Ba₂SnBi₂ (Cmc2₁), (100) surface plane, d_slab = 9.4 Å
functional: HISS
computed direct gap E_g,dir: 0.890 eV

WMo2Ru3 (P-6m2)
functional: DFT-LDA
density of electronic states g(E) within roughly 0.2 eV on either side of the Fermi level: 0.892 states/eV per atom

Pt₆CoAl₂ (Fmmm)
functional: r2SCAN meta-GGA
remark: doubtful
density of electronic states g(E) within roughly 0.4 eV on either side of the Fermi level: 0.419 states/eV per atom
electron spin polarization in an energy window around E_F: -16.30 %

TiHfCN (P4mm), Zr substituting for Ti (next to 5 C and 1 N), 1 in 12
functional: HSE06 hybrid DFT
density of electronic states g(E) within roughly 0.4 eV on either side of the Fermi level: 0.221 states/eV per atom

MnRuSe₂ (P4̄m2), nanosheet, 1-layer slab
functional: rVV10
net spin moment: 0.52 μB per atom

Mg₂YPd₄Al (R3̄m)
functional: r2SCAN meta-GGA
cell length a: 4.540 Å
length of lattice vector c: 22.73 Å
D_calc: 7.245 g/cm³
mean nearest-neighbour distance: 2.626 Å
shortest nearest-neighbor distance: 2.517 Å

Ge₇Si₂C₃ (Cm), neutral point defect Va_{C} (site 2 of 3), calculated in a cell of 36 atoms
functional: DFT (PBEsol)
density of electronic states g(E) within roughly 0.4 eV on either side of the Fermi level: 0.169 states/eV per atom

ZnAlPS (R3m), (11-20) surface, 5.7 Å film
functional: HSE06 hybrid DFT
E_vac − E_CBM: 4.19 eV

Hf₂ZrNi (P4/mmm), point defect Au_{Ni}, 1-in-8 replacement
functional: r2SCAN meta-GGA
cell length a: 3.199 Å
length of lattice vector c: 7.553 Å
average distance from the dopant site to its 8 nearest neighbors: 2.841 Å
atomic volume change ΔΩ/Ω_0: 1.439 %

La₂AsTe (P4/mmm)
functional: r²SCAN+SOC
heat of formation: -1.83 eV/atom

NbVO5 (Pmn21)
functional: SOGGA
remark: doubtful: it includes the strain energy of another functional's geometry
heat of formation: -2.46 eV/atom

RhPdAs (P4/nmm), (100) surface plane, d_slab = 7.7 Å
functional: HSE06 hybrid DFT
computed energy band gap: 0.00 eV

YNbN₂O (Pmc2₁), (010) surface plane, d_slab = 6.2 Å
functional: HSE06 hybrid DFT
surface energy σ: 0.67 J m-2

CoPt₃Cu₃ (R3m)
functional: MACE-MPA-0 (machine-learned potential)
lowest optical-branch frequency at the BZ center (negative for an imaginary mode): 31.00 cm^-1

V2Co3NiSi6 (R3m), neutral V-on-Si antisite (site 6 of 6), 36-atom cell
functional: HISS
density of electronic states g(E) within roughly 0.4 eV on either side of the Fermi level: 0.291 states/eV per atom

Ni₃Sn₂Sb₂ (Cm), (010) surface plane, d_slab = 6.0 Å
functional: GAM
remark: doubtful: it includes the strain energy of another functional's geometry
surface energy σ: 0.76 J m-2

Al4Hf2ZrC6 (R3m), neutral C vacancy (site 3 of 6), 52-atom cell
functional: DFT (PBEsol)
density of electronic states g(E) within roughly 0.4 eV on either side of the Fermi level: 0.160 states/eV per atom

Fe3Co2Ni7 (C2), (001) surface, 12.1 Å film
functional: r2SCAN meta-GGA
remark: doubtful: it includes the strain energy of another functional's geometry
surface energy σ: 2.42 J m-2

LaHS₂ (P2₁/m)
functional: DFT (PBEsol)
remark: without LO-TO splitting
highest-frequency Γ mode without LO–TO splitting: 2563 cm^-1

Ca₅N₂Se₂ (C2/m)
functional: HSE06 hybrid DFT
cell length a: 13.30 Å
b-axis length: 4.725 Å
length of lattice vector c: 7.612 Å
D_calc: 3.256 g/cm³
mean nearest-neighbour distance: 2.509 Å
mean interatomic distance between selenium and its 7 nearest neighbouring atoms: 2.981 Å

Ga₃Al₂N₃P₂ (R3m)
functional: r2SCAN meta-GGA
V/N: 14.4 Å³ per atom

Mg3Cd3La8Ge2 (I4/mmm)
functional: HSE06 hybrid DFT
computed energy band gap: 0.00 eV

HfTiSi (P31m), neutral Hf vacancy, 27-atom cell, from the pure elements
functional: DFT (PBEsol)
E_form: 4.61 eV

TiIn (Pmma), (110) surface, 10.2 Å film
functional: mTASK
computed energy band gap: 0.00 eV